First-principles data

## the reaction Mo(N(CH3)2)2* → Mo(N(CH3)2)* + N(CH3)2* on Si-terminated Mo5Si3(110)
harmonic transition-state theory on RPBE//rev-vdW-DF2 results
200 °C forward rate constant, log10(k/s⁻¹): 12.4
300 °C forward rate constant, log10(k/s⁻¹): 12.7
400 °C forward rate constant, log10(k/s⁻¹): 12.9
log10 of the site-normalized backward rate constant in s⁻¹ at unit coverages, 300 °C: 5.9

## reaction Ru(CH2CHCHCH2)(PhEt)* → Ru(cyclo[C(CH2CH2)CHCHCHCHCH])(CH2CHCHCH2)* + H* on Ru(10-15) precovered with 5.9 O per nm², 1.69 nm² cell, PhEt: ethylbenzene
harmonic transition-state theory on rev-vdW-DF2 results
remark: this method missed its lab check on clean surfaces' barriers; the layer rearranges into a higher form than its reference, and a lower one may exist; the search may have missed a lower arrangement of the layer; may be too fast, as any rise to the separated fragments isn't counted
200 °C forward rate constant, log10(k/s⁻¹): 5.6
300 °C forward rate constant, log10(k/s⁻¹): 6.6
400 °C forward rate constant, log10(k/s⁻¹): 7.3
log10 of the unblocked reaction probability per gas-surface encounter at 300 °C (no blocking by the layer): 0.0

## reaction Mo(CH2CHCH2)Cp(CO)2* + O* → Mo(CH2CHCH2)(CO)2* + cyclo[CH(O)CHCHCHCH]* on Mo(321) precovered with 10.8 O per nm², slab cell with a surface area of 1.67 nm²
harmonic transition-state theory on rev-vdW-DF2 results
remark: this method missed its lab check on clean surfaces' barriers; an adsorbed state may be short-lived; it may split as it lands; the barrier may be far too high, as the path may not begin at the reactant's lowest pose; only an estimate, as no saddle converged; may be too fast, as any rise to the separated fragments isn't counted
base-10 logarithm of the per-site forward rate constant in s⁻¹ at 200 °C and unit coverages: -20.6
base-10 logarithm of the per-site forward rate constant in s⁻¹ at 300 °C and unit coverages: -15.2
base-10 logarithm of the per-site forward rate constant in s⁻¹ at 400 °C and unit coverages: -11.3

## the reaction RhCl(PF3)2* → RhCl(PF3)* + PF3* on Rh(211) precovered with 7.9 CH3 per nm², 1.78 nm² cell
harmonic transition-state theory on optB88-vdW//rev-vdW-DF2 results
remark: the same calculation in rev-vdW-DF2 missed its lab check on clean surfaces' barriers; the layer rearranges into a higher form than its reference, and a lower one may exist; a pose with a barely broken bond is lower; an adsorbed state may be short-lived; the search may have missed a lower arrangement of the layer; only an estimate, as no saddle converged; may be too fast, as any rise to the separated fragments isn't counted
200 °C forward rate constant, log10(k/s⁻¹): 12.2
300 °C forward rate constant, log10(k/s⁻¹): 12.3
400 °C forward rate constant, log10(k/s⁻¹): 12.4

## surface reaction W(CH$_3$)$_6$(ads) + H(ads) → W(CH$_3$)$_5$(ads) + CH$_4$(ads) on W(110)
harmonic transition-state theory on optB88-vdW//rev-vdW-DF2 results
remark: the same calculation in rev-vdW-DF2 missed its lab check on barriers; the path may rise further; a lower path, on which other bonds change too, may exist; only an estimate, as no saddle converged; further bonds break past the saddle
base-10 logarithm of the per-site forward rate constant in s⁻¹ at 200 °C and unit coverages: 9.1
base-10 logarithm of the per-site forward rate constant in s⁻¹ at 300 °C and unit coverages: 9.7
base-10 logarithm of the per-site forward rate constant in s⁻¹ at 400 °C and unit coverages: 10.1
log10 of the site-normalized backward rate constant in s⁻¹ at unit coverages, 300 °C: -18.2

## splitting of chemisorbed CH$_3$N(CH$_3$)CH$_2$CH$_2$NCH$_3$ into adsorbed CH$_3$N(CH$_3$)CH$_2$CHNCH$_3$ and a hydrogen adatom on Al-terminated NiAl(100)
harmonic transition-state theory on optB88-vdW//rev-vdW-DF2 results
remark: the same calculation in rev-vdW-DF2 missed its lab check on barriers
200 °C forward rate constant, log10(k/s⁻¹): 5.8
300 °C forward rate constant, log10(k/s⁻¹): 7.2
400 °C forward rate constant, log10(k/s⁻¹): 8.1
log10 of the site-normalized backward rate constant in s⁻¹ at unit coverages, 300 °C: -0.5

## N$_2$O(a) → N$_2$(a) + O(a) on the Ir(111) surface with a preadsorbed oxygen density of 9.7 atoms/nm², slab cell with a surface area of 1.03 nm²
harmonic transition-state theory on optB88-vdW//rev-vdW-DF2 results
remark: the same calculation in rev-vdW-DF2 missed its lab check on clean surfaces' barriers; the layer rearranges into a higher form than its reference, and a lower one may exist; the search may have missed a lower arrangement of the layer
200 °C forward rate constant, log10(k/s⁻¹): 2.6
300 °C forward rate constant, log10(k/s⁻¹): 4.0
400 °C forward rate constant, log10(k/s⁻¹): 5.0
log10 of the site-normalized backward rate constant in s⁻¹ at unit coverages, 300 °C: -6.0
log10 of the unblocked reaction probability per gas-surface encounter at 300 °C (no blocking by the layer): -7.8

## elementary step CHNH$_2$* → CHNH* + H* on the Al/Cu-terminated θ-CuAl$_2$(101) surface
harmonic transition-state theory on rev-vdW-DF2 results
remark: this method missed its lab check on barriers
200 °C forward rate constant, log10(k/s⁻¹): 4.4
300 °C forward rate constant, log10(k/s⁻¹): 6.0
400 °C forward rate constant, log10(k/s⁻¹): 7.1
log10 of the site-normalized backward rate constant in s⁻¹ at unit coverages, 300 °C: 2.8

## reaction NiCp(NO)* → Ni(Cp)* + NO* on Si-terminated NiSi2(111) precovered with 5.2 I per nm², slab cell with a surface area of 1.15 nm²
harmonic transition-state theory on r2SCAN+rVV10//rev-vdW-DF2 results
remark: the same calculation in rev-vdW-DF2 missed its lab check on clean surfaces' barriers; an adsorbed state may be short-lived; may be too fast, as any rise to the separated fragments isn't counted
200 °C forward rate constant, log10(k/s⁻¹): 8.4
300 °C forward rate constant, log10(k/s⁻¹): 9.3
400 °C forward rate constant, log10(k/s⁻¹): 9.9

## reaction IrCl(CO)3* → Ir(CO)3* + Cl* on Si-terminated IrSi(011) (axes b < a < c) precovered with 7.6 Cl per nm², slab cell with a surface area of 1.57 nm²
harmonic transition-state theory on optB88-vdW//rev-vdW-DF2 results
remark: the same calculation in rev-vdW-DF2 missed its lab check on clean surfaces' barriers; a bond is so stretched that an adsorbate may be little more than its pieces; the layer rearranges into a higher form than its reference, and a lower one may exist; an adsorbed state may be short-lived; it may split as it lands; the barrier may be far too high, as the path may not begin at the reactant's lowest pose; may be too fast, as any rise to the separated fragments isn't counted
200 °C forward rate constant, log10(k/s⁻¹): 3.0
300 °C forward rate constant, log10(k/s⁻¹): 4.7
400 °C forward rate constant, log10(k/s⁻¹): 5.8

## the reaction SiI2OCH3* → CH3O* + SiI2* on Si-terminated ZrSi2(021) (axes c < a < b)
harmonic transition-state theory on rev-vdW-DF2 results
remark: this method missed its lab check on barriers; a lower path, on which other bonds change too, may exist
200 °C forward rate constant, log10(k/s⁻¹): 3.9
300 °C forward rate constant, log10(k/s⁻¹): 5.5
400 °C forward rate constant, log10(k/s⁻¹): 6.6
log10 of the site-normalized backward rate constant in s⁻¹ at unit coverages, 300 °C: 1.5

## decomposition of adsorbed Hf(HCl)(NH)Cl to adsorbed Hf(NH)Cl and adsorbed HCl on Hf/N-terminated HfN(100)
harmonic transition-state theory on rev-vdW-DF2 results
remark: this method missed its lab check on barriers; freeing the products takes more than this barrier; a reactant or product has no intact minimum; further bonds break past the saddle
200 °C forward rate constant, log10(k/s⁻¹): 10.6
300 °C forward rate constant, log10(k/s⁻¹): 10.9
400 °C forward rate constant, log10(k/s⁻¹): 11.1

## the reaction CoCp(CO)2* → Co(CO)2* + (Cp)* on Si-terminated CoSi2(111) precovered with 6.1 I per nm², 1.49 nm² cell
harmonic transition-state theory on rev-vdW-DF2 results
remark: this method missed its lab check on clean surfaces' barriers; the layer rearranges into a higher form than its reference, and a lower one may exist; the search may have missed a lower arrangement of the layer; a lower path may have been missed; only an estimate, as no saddle converged; may be too fast, as any rise to the separated fragments isn't counted; DFT didn't follow the whole path
200 °C forward rate constant, log10(k/s⁻¹): -9.2
300 °C forward rate constant, log10(k/s⁻¹): -5.6
400 °C forward rate constant, log10(k/s⁻¹): -3.0
log10 of the unblocked reaction probability per gas-surface encounter at 300 °C (no blocking by the layer): -18.3

## reaction Ti(CH$_2$)(CH$_3$)* → Ti(CH$_3$)* + CH$_2$* on Si/Ti-terminated C54-TiSi$_2$(131) (axes a < b < c)
harmonic transition-state theory on r2SCAN+rVV10//rev-vdW-DF2 results
remark: the same calculation in rev-vdW-DF2 missed its lab check on barriers; the saddle has no imaginary mode on a rigid slab
200 °C forward rate constant, log10(k/s⁻¹): 4.4
300 °C forward rate constant, log10(k/s⁻¹): 5.7
400 °C forward rate constant, log10(k/s⁻¹): 6.7
log10 of the site-normalized backward rate constant in s⁻¹ at unit coverages, 300 °C: 9.1

## the reaction Ti(NH3)CpCl* → TiCpCl* + NH3* on N/Ti-terminated TiN(100)
harmonic transition-state theory on optB88-vdW//rev-vdW-DF2 results
remark: the same calculation in rev-vdW-DF2 missed its lab check on barriers
200 °C forward rate constant, log10(k/s⁻¹): 12.2
300 °C forward rate constant, log10(k/s⁻¹): 12.3
400 °C forward rate constant, log10(k/s⁻¹): 12.4
log10 of the site-normalized backward rate constant in s⁻¹ at unit coverages, 300 °C: 9.5

## reaction Sc(cyclo[CCHCHCHCH])Cp2* → ScCp2* + cyclo[CCHCHCHCH]* on Sc/Si-terminated ScSi(010) (axes c < a < b)
harmonic transition-state theory on r2SCAN+rVV10//rev-vdW-DF2 results
remark: the same calculation in rev-vdW-DF2 missed its lab check on barriers; an adsorbate's ring lies on the surface, and has nearly left its metal; the saddle has no imaginary mode on a rigid slab; the barrier may be too low, as DFT didn't follow the whole path
200 °C forward rate constant, log10(k/s⁻¹): 2.8
300 °C forward rate constant, log10(k/s⁻¹): 4.6
400 °C forward rate constant, log10(k/s⁻¹): 5.9

## Al(CH$_3$)$_2$Cl$_2$* + TiCl$_3$* -> Ti(CH$_3$)Cl$_3$* + Al(CH$_3$)Cl$_2$* on Al-terminated Al$_3$Ti (110)
harmonic transition-state theory on optB88-vdW//rev-vdW-DF2 results
remark: the same calculation in rev-vdW-DF2 missed its lab check on barriers; the barrier may be too low, as DFT didn't follow the whole path; only an estimate, as no saddle converged
base-10 logarithm of the per-site forward rate constant in s⁻¹ at 200 °C and unit coverages: 4.3
base-10 logarithm of the per-site forward rate constant in s⁻¹ at 300 °C and unit coverages: 5.5
base-10 logarithm of the per-site forward rate constant in s⁻¹ at 400 °C and unit coverages: 6.4
log10 of the site-normalized backward rate constant in s⁻¹ at unit coverages, 300 °C: 2.2

## Cl loss from Si$_2$Cl$_6$* to give SiCl$_2$SiCl$_3$* and Cl* on the Si-terminated (112) facet of tetragonal-phase MoSi$_2$ already covered by 6.5 Cl adatoms per nm², slab cell with a surface area of 1.24 nm²
harmonic transition-state theory on RPBE//rev-vdW-DF2 results
remark: the surface itself rearranges; the saddle has no imaginary mode on a rigid slab; the layer rearranges into a higher form than its reference, and a lower one may exist; may include a further rebuilding of the surface; the barrier may be too low, as DFT didn't follow the whole path; may be too fast, as any rise to the separated fragments isn't counted; the reactant is unbound in this method, so this means little
200 °C forward rate constant, log10(k/s⁻¹): -12.9
300 °C forward rate constant, log10(k/s⁻¹): -8.4
400 °C forward rate constant, log10(k/s⁻¹): -5.2

## Mo(NH$_2$)(PF$_3$)$_4$* dissociation to Mo(NH$_2$)(PF$_3$)$_3$* + PF$_3$* on β-Mo$_2$N(001) (Mo/N termination)
harmonic transition-state theory on optB88-vdW//rev-vdW-DF2 results
remark: the same calculation in rev-vdW-DF2 missed its lab check on barriers; only an estimate, as no saddle converged
200 °C forward rate constant, log10(k/s⁻¹): 12.0
300 °C forward rate constant, log10(k/s⁻¹): 12.2
400 °C forward rate constant, log10(k/s⁻¹): 12.3
log10 of the site-normalized backward rate constant in s⁻¹ at unit coverages, 300 °C: 3.5

## elementary step MoO$_2$Br$_2$* → MoOBr$_2$* + O* on the Si termination of Mo$_3$Si(110) at 17.7 nm⁻² Mo precoverage, slab cell with a surface area of 1.35 nm²
harmonic transition-state theory on rev-vdW-DF2 results
remark: this method missed its lab check on clean surfaces' barriers; it may split as it lands; the barrier may be too high, as the path starts above the reactants' lowest state; may be too fast, as any rise to the separated fragments isn't counted
200 °C forward rate constant, log10(k/s⁻¹): 8.0
300 °C forward rate constant, log10(k/s⁻¹): 8.7
400 °C forward rate constant, log10(k/s⁻¹): 9.3

## surface reaction Ta(CH$_3$O)$_2$(NH$_2$)* → Ta(CH$_3$O)$_2$* + NH$_2$* on the N termination of ε-phase TaN(10$\bar{1}$1)
harmonic transition-state theory on RPBE//rev-vdW-DF2 results
200 °C forward rate constant, log10(k/s⁻¹): 9.0
300 °C forward rate constant, log10(k/s⁻¹): 9.9
400 °C forward rate constant, log10(k/s⁻¹): 10.5
log10 of the site-normalized backward rate constant in s⁻¹ at unit coverages, 300 °C: 4.2

## reaction Pt(CH3)2(CO)2* → Pt(CH3)2(CO)* + CO* on Si-terminated PtSi(011) (axes b < a < c) precovered with 15.8 Si per nm², slab cell with a surface area of 1.58 nm²
harmonic transition-state theory on r2SCAN+rVV10//rev-vdW-DF2 results
remark: the same calculation in rev-vdW-DF2 missed its lab check on clean surfaces' barriers; the surface itself rearranges; the search may have missed a lower arrangement of the layer; may be too fast, as any rise to the separated fragments isn't counted
200 °C forward rate constant, log10(k/s⁻¹): 8.7
300 °C forward rate constant, log10(k/s⁻¹): 9.6
400 °C forward rate constant, log10(k/s⁻¹): 10.3
reactive sticking coefficient at 300 °C (log10): 0.0

## the reaction Ni(tmeda)Cl* + AlH(CH3)2Cl* → Ni(tmeda)(CH3)Cl* + AlH(CH3)Cl* on Al-terminated Ni2Al3(10-11), tmeda: tetramethylethylenediamine
harmonic transition-state theory on RPBE//rev-vdW-DF2 results
remark: the barrier may be far too high, as the path may not begin at the reactant's lowest pose
base-10 logarithm of the per-site forward rate constant in s⁻¹ at 200 °C and unit coverages: -7.0
base-10 logarithm of the per-site forward rate constant in s⁻¹ at 300 °C and unit coverages: -3.5
base-10 logarithm of the per-site forward rate constant in s⁻¹ at 400 °C and unit coverages: -1.0

## cleavage of Al(C$_2$H$_5$)$_3$F* into Al(C$_2$H$_5$)$_3$* + F* on a D0₂₃ ZrAl$_3$(110) slab terminated by Al
harmonic transition-state theory on rev-vdW-DF2 results
remark: this method missed its lab check on barriers; further bonds break past the saddle
200 °C forward rate constant, log10(k/s⁻¹): 4.3
300 °C forward rate constant, log10(k/s⁻¹): 5.9
400 °C forward rate constant, log10(k/s⁻¹): 7.1
log10 of the site-normalized backward rate constant in s⁻¹ at unit coverages, 300 °C: 6.5

## the reaction Si2H6* → SiH3SiH2* + H* on Si-terminated TaSi2(10-12) precovered with 7.9 CH3O per nm², 1.53 nm² cell
harmonic transition-state theory on rev-vdW-DF2 results
remark: this method missed its lab check on clean surfaces' barriers; the surface itself rearranges; the layer rearranges into a lower form than its reference; an adsorbed state may be short-lived; it may split as it lands; the layer has a lower arrangement that the search missed; counts from the reactant's rearranged layer; the top may be too high, as its layer is in a higher form than the reactant's; the search may have missed a lower arrangement of the layer; may include a further rebuilding of the surface; the barrier may be far too high, as the top wasn't joined to the reactant; no saddle, as the path falls straight to the products
200 °C forward rate constant, log10(k/s⁻¹): 3.4
300 °C forward rate constant, log10(k/s⁻¹): 4.5
400 °C forward rate constant, log10(k/s⁻¹): 5.3

## surface reaction SiHCl$_2$_ads → SiCl$_2$_ads + H_ads on NiSi(010) terminated by both Ni and Si atoms (axis convention b < a < c)
harmonic transition-state theory on RPBE//rev-vdW-DF2 results
200 °C forward rate constant, log10(k/s⁻¹): 11.3
300 °C forward rate constant, log10(k/s⁻¹): 11.7
400 °C forward rate constant, log10(k/s⁻¹): 12.0
log10 of the site-normalized backward rate constant in s⁻¹ at unit coverages, 300 °C: 4.5

## WOF$_4$_ads + H_ads → WOF$_3$_ads + HF_ads on the Si-terminated tetragonal WSi$_2$(112) surface pre-covered by 7.2 hydrogen atoms per square nanometre, slab cell with a surface area of 1.24 nm²
harmonic transition-state theory on optB88-vdW//rev-vdW-DF2 results
remark: the same calculation in rev-vdW-DF2 missed its lab check on clean surfaces' barriers; the layer rearranges into a higher form than its reference, and a lower one may exist; may be too fast, as any rise to the separated fragments isn't counted
base-10 logarithm of the per-site forward rate constant in s⁻¹ at 200 °C and unit coverages: -2.0
base-10 logarithm of the per-site forward rate constant in s⁻¹ at 300 °C and unit coverages: 0.7
base-10 logarithm of the per-site forward rate constant in s⁻¹ at 400 °C and unit coverages: 2.6

## Pt(CH$_3$)(CO)$_2$* → Pt(CO)$_2$* + CH$_3$* on Pt(111)
harmonic transition-state theory on rev-vdW-DF2 results
remark: this method missed its lab check on barriers; a ligand is bound by another atom than usual; the barrier may be too low, as DFT didn't follow the whole path; an earlier saddle may be higher
200 °C forward rate constant, log10(k/s⁻¹): 8.0
300 °C forward rate constant, log10(k/s⁻¹): 8.9
400 °C forward rate constant, log10(k/s⁻¹): 9.6

## reaction SiH3N(CH3)2* → N(CH3)2* + SiH3* on Ru/Si-terminated CsCl-type RuSi(110) precovered with 6.2 CO per nm², slab cell with a surface area of 0.97 nm²
harmonic transition-state theory on r2SCAN+rVV10//rev-vdW-DF2 results
remark: the same calculation in rev-vdW-DF2 missed its lab check on clean surfaces' barriers; the surface itself rearranges; an adsorbed state may be short-lived; no saddle was found on the path; may be too fast, as any rise to the separated fragments isn't counted
200 °C forward rate constant, log10(k/s⁻¹): 7.4
300 °C forward rate constant, log10(k/s⁻¹): 8.6
400 °C forward rate constant, log10(k/s⁻¹): 9.4

## reaction Co(iPr-dad)2* → Co(iPr-dad)* + iPr-dad* on Co/Si-terminated CoSi(100) precovered with 0.6 iPr-dad per nm², 1.56 nm² cell, iPr-dad: 1,4-diisopropyl-1,4-diazabutadiene
harmonic transition-state theory on RPBE//rev-vdW-DF2 results
remark: close to its periodic image, so may depend on the cell's size; a lower path may have been missed; only an estimate, as no saddle converged; may be too fast, as any rise to the separated fragments isn't counted; the reactant is unbound in this method, so this means little
200 °C forward rate constant, log10(k/s⁻¹): -19.6
300 °C forward rate constant, log10(k/s⁻¹): -14.1
400 °C forward rate constant, log10(k/s⁻¹): -10.2

## dissociation of Al(N(CH$_3$)$_2$)3Cl* into Al(N(CH$_3$)$_2$)3* and Cl* on Al/Ru-terminated RuAl(110)
harmonic transition-state theory on r2SCAN+rVV10//rev-vdW-DF2 results
remark: the same calculation in rev-vdW-DF2 missed its lab check on barriers; the slab's lower magnetic state isn't used
200 °C forward rate constant, log10(k/s⁻¹): 7.8
300 °C forward rate constant, log10(k/s⁻¹): 8.8
400 °C forward rate constant, log10(k/s⁻¹): 9.5
log10 of the site-normalized backward rate constant in s⁻¹ at unit coverages, 300 °C: 5.0

## dissociation of adsorbed Al(CH$_3$)$_2$Cl into adsorbed Al(CH$_3$)Cl and CH$_3$ on Al-terminated Al$_3$Ta(110) with 8.6 preadsorbed Cl atoms per nm², slab cell with a surface area of 1.4 nm²
harmonic transition-state theory on optB88-vdW//rev-vdW-DF2 results
remark: the same calculation in rev-vdW-DF2 missed its lab check on clean surfaces' barriers; the surface itself rearranges; an adsorbed state may be short-lived; the layer has a lower arrangement that the search missed; may include a further rebuilding of the surface; no saddle, and the path may rise further; may be too fast, as any rise to the separated fragments isn't counted; the reactant is unbound in this method, so this means little
200 °C forward rate constant, log10(k/s⁻¹): 11.7
300 °C forward rate constant, log10(k/s⁻¹): 11.9
400 °C forward rate constant, log10(k/s⁻¹): 12.0